Simulation summary

formula; symmetry; method; volume [Å³/atom]
intermetallic Y₈GaAl₂; C2/m; r2SCAN meta-GGA; 28.1
intermetallic Sc₂MgGa₃; Fmmm; r2SCAN meta-GGA; 18.5
titanium zinc carbide (Ti₄ZnC₃); P6₃/mmc; r2SCAN meta-GGA; 12.0
intermetallic IrPdPt; P3m1; r2SCAN meta-GGA; 14.7
Ag4Zn3Ga4; Pmmm; r2SCAN meta-GGA; 16.7
(H3O)UO2(HSeO3)(SeO4); P21/c; r2SCAN+rVV10; 12.4
strontium gold antimonide (SrAu₂Sb₂); P2₁/m; r2SCAN+rVV10; 25.4
indium chromium bromide (In₂CrBr₄); I4/mmm; r2SCAN+U+rVV10; 31.1